DFT results

Calculations on the reaction O-InMe2* + H2O2 → O-InMe(OMe)* + H2O (oxidant's insertion; following O-H* + InMe3 → O-InMe2* + CH4; the grafted In is bonded to one O and one OH of the surface) on α-cristobalite SiO2(101) surface with 4.9 single silanol groups/nm² (A_cell = 1.63 nm²) with r2SCAN+rVV10 (remark: not checked against measurements) yield a ΔE_ads of the pre-reaction complex (negative when bound) of -0.94 eV and an E_rxn at the preferred site among those considered (non-interacting reactants to non-interacting products) of -3.35 eV.

With PBEsol ΔSCF on r2SCAN+rVV10 geometries, we obtain for a C atom (bonded to 3 H and Si; C-Si 1.86 Å) of intact adsorbed SiMe3(NMe2) on clean (111) facet of bixbyite-structured In2O3 (coverage 0.56 × 10¹⁴ cm⁻²) (remark: its lab check passed, but had no case like this) a C 1s core-level binding energy (CLBE, from the surface's pre-adsorption vacuum level, aligned to one measured peak) of 289.20 eV.

Calculations on a free-standing (001) film of 10 cation layers cut from rutile (P42/mnm) TiO2 (2×2 cell, with 3 × (O added as a peroxide) on each face per 84 Å² cell) with r2SCAN+rVV10 (remark: not checked against measurements) yield an effective CN in cation plane 1, numbered from the surface inward and averaged over both faces of 4.6, an effective CN in cation plane 2, numbered from the surface inward and averaged over both faces of 5.0, an effective CN in cation plane 3, numbered from the surface inward and averaged over both faces of 5.5, an effective CN in cation plane 4, numbered from the surface inward and averaged over both faces of 5.7 and an effective CN in cation plane 5, numbered from the surface inward and averaged over both faces of 5.7.

With GGA-PBEsol, we obtain for Sn on Pt's site next to a vacancy of Pt in Pt (space group Fm-3m) (in the lowest form on its migration path) (remark: this method missed its lab check) a P_min, lowest principal value of the elastic dipole tensor P_ij (P > 0 for expansion) of -6.5 eV, a second-largest principal component of the elastic dipole tensor (positive if the defect expands the lattice) of -4.1 eV and an elastic dipole tensor, max. principal value (> 0 for expansion) of -3.9 eV.

Calculations on CH3I adsorbate on Ni2Al3(10-11), Al-terminated with RPBE//rev-vdW-DF2 (remark: the same calculation in rev-vdW-DF2 missed its lab check on binding energies) yield a free energy of adsorption with harmonic vibrational contributions at 200 °C and 10 Pa of 0.86 eV, a free energy of adsorption with harmonic vibrational contributions at 300 °C and 10 Pa of 1.07 eV and a free energy of adsorption with harmonic vibrational contributions at 400 °C and 10 Pa of 1.27 eV.

Calculations on the carbon-carbon pair (C_i–C_i) in diamond (C) (charge -1, C1 symmetry, local vibrational mode: the 3rd highest of 9 found about its light atoms, mainly a stretch of C-C) with PBEsol at r2SCAN's lattice yield a harmonic vibrational frequency of 1714 cm⁻¹.

With r²SCAN, we obtain for a potassium interstitial defect (K_i) in zircon-type HfSiO4 (remark: this charge state isn't settled) a nearest-neighbour distance d_NN of K (neighbour: O), charge -3 of 2.18 Å.

Calculations on the reaction CH3* + H* → CH4(g) (recombinative desorption) at two bonded surface atoms (Ga-CH3 and As-H) on otherwise uncovered (110) GaAs at a lateral lattice strain of −1.5% (in-plane supercell area 1.31 nm²) with r2SCAN+rVV10 yield a R(C-H) in the transition-state geometry, new bond of 1.59 Å, a transition-state interatomic distance of the Ga–C bond broken in the reaction of 2.13 Å, a transition-state interatomic distance of the As–H bond broken in the reaction of 1.82 Å and a lower bound on the imaginary frequency of the transition state of 1111 cm⁻¹.

With HSE, we obtain for N on O's site next to Zn on Sn's site in rutile SnO2 (space group P42/mnm) (charge +2, spin 1/2, about C1 symmetry, nucleus: N with 2 O at 1.35 to 1.36 Å and 1 Zn at 2.17 Å, part of the defect and with the most spin) an isotropic ¹⁴N hfcc of 38.9 MHz, a ¹⁴N dipolar HFCC A_dip (A∥ = A_iso + 2A_dip) of 39.2 MHz, a ¹⁴N nuclear quadrupole coupling constant of 5.06 MHz, an EFG asymmetry (V_xx − V_yy)/V_zz of 0.36, a local spin population from Voronoi analysis of 0.622 electrons and a spin-up minus spin-down s occupation in the atom's PAW sphere of 0.021 electrons.

With r2SCAN+rVV10 on rev-vdW-DF2 geometries, we obtain for an ordered monolayer of the amine C10H6F17N (R-NH2 → RNH2*, R = 1H,1H,2H,2H-perfluorodecyl) on clean AlN(10-10) surface (3.24 × 10¹⁴ molecules/cm², 1 per cell) (remark: not checked against measurements; protons moved, so the layer isn't quite the equation's product) a grafting energy per molecule from the vapour onto the ungrafted surface (favourable when negative) of -3.55 eV.

Calculations on holmium-doped ZrO2 in the polar Pca2_1 phase, Ho on 6.25% of cation sites with compensating V_O on 1.56% of O sites (σ = 0, Zr30Ho2O63 SQS (one configuration), monodomain, direction 1 = longest axis, direction 3 = +P defined from the fluorite structure) with GGA-PBEsol (remark: not checked against measurements) yield a d33 piezoelectric coefficient of -2.4 pm/V, a d31 piezoelectric coefficient of -1.2 pm/V, a d32 piezoelectric coefficient of -3.3 pm/V, a d15 piezoelectric coefficient of -2.5 pm/V, a d24 piezoelectric coefficient of 9.9 pm/V and a thin-film piezoelectric coefficient d33,f along c, substrate-clamped of -3.92 pm/V.

Calculations on a Si atom (bonded to N and 3 C) of intact adsorbed SiMe3(NMe2) on bare a-Al2O3 surface (coverage 0.90 × 10¹⁴ cm⁻²) with HSE06 ΔSCF on r2SCAN+rVV10 geometries (remark: its lab check passed, but had no case like this; one small patch, and a learned potential made the glass; at best metastable, as a reacted form is lower) yield a Si 2p3/2 core-level binding energy (CLBE, from the surface's pre-adsorption vacuum level, aligned to one measured peak) of 106.97 eV.